Simulation summary

According to dielectric-dependent r²SCAN hybrid on r²SCAN geometries, substitutional O on the Si site at the 90° Shockley partial dislocation in Si (Fd-3m, cubic) (Burgers vector 1/6⟨112⟩, line along ⟨110⟩, glide plane (111), core structure: glide set, with the double-period reconstruction, one defect per 15.4 Å of line) (remark: the same calculation in r2SCAN missed its lab check) has a binding energy to the dislocation (positive if they attract, charge 0) of 2.14 eV.
At the DFT (r2SCAN) level, Al on La's site in hexagonal La2O3 (P-3m1) (charge +1, C1 but nearly Cs symmetry, local vibrational mode: the 3rd highest of 4, mostly of atoms other than the defect's Al) (remark: its lab check passed, but had no case like this) shows a harmonic wavenumber of 659 cm-1.